Computed values

r²SCAN shifted to the HSE06 gap run on Ho2UO6 (Immm) finished: refractive index at long wavelengths = 2.27, electronic permittivity = 5.17, refractive index at 589 nm = 2.37, birefringence at long wavelengths = 0.055, birefringence at 589 nm = 0.060, Abbe number = 17
r²SCAN+rVV10 shifted to the HSE06 gap run on ThTe2I2 (C2/m) finished: refractive index at 589 nm (at 53° from c) = 2.65, refractive index at 589 nm (along b) = 2.68, refractive index at 589 nm (at 33° from a) = 3.86
DFT-r2SCAN run on AgSCN (silver(I) thiocyanate) (C2/c) finished: electron density of states mass = 2.0 m_e, effective density of conduction states at 300 K = 6.9e+19 per cm³, distance to the next conduction band = 0.16 eV, hole mass = 1.4 m_e, hole density of states mass = 2.2 m_e, effective density of valence states at 300 K = 8e+19 per cm³
r²SCAN+U run on AgMn2Cl6 (P-31m) finished: plasma frequency = 1.42 eV, rms Fermi velocity = 1.91 ×10⁵ m/s, resistivity times mean free path = 51.1 ×10⁻¹⁶ Ω m², lowest plasma frequency = 1.35 eV, highest plasma frequency = 1.55 eV, resistivity times mean free path along best axis = 45.1 ×10⁻¹⁶ Ω m²
r²SCAN+rVV10 run on Ba3LaYS6 (R-3c) finished: quadrupole coupling size (S) = 2.26 MHz, highest NQR line (S) = 1.22 MHz
r²SCAN+U+rVV10 run on Tl2HgVCl6 (I4/m) finished: volume = 25.6 Å³ per atom
r²SCAN+U+rVV10 run on Ni(NH3)4(NO2)2 (C2/m) finished: electrons per atom (filled shells, H 1s) = 0.5, band centre from the valence band top (filled shells, H 1s) = -7.26 eV
DFT-r2SCAN run on TbReB4 (Pbam) finished: states at Fermi level with spin-orbit coupling = 0.24 per eV per atom
DFT-r2SCAN run on MgMn2Ni9 (P4/mmm) finished: plasma frequency = 4.38 eV, rms Fermi velocity = 3.89 ×10⁵ m/s, resistivity times mean free path = 11.6 ×10⁻¹⁶ Ω m², lowest plasma frequency = 4.25 eV, highest plasma frequency = 4.44 eV, resistivity times mean free path along best axis = 10.7 ×10⁻¹⁶ Ω m²
DFT-r2SCAN run on YZnAl (P-6m2) finished: resistivity times mean free path along worst axis = 14.5 ×10⁻¹⁶ Ω m²
r²SCAN+rVV10 run on HgGaAlSe2S2 (C2) finished: distance to the next valence band = 0.05 eV
DFT-r2SCAN run on La4IrGe (P21/m) finished: energy of formation = -0.67 eV per atom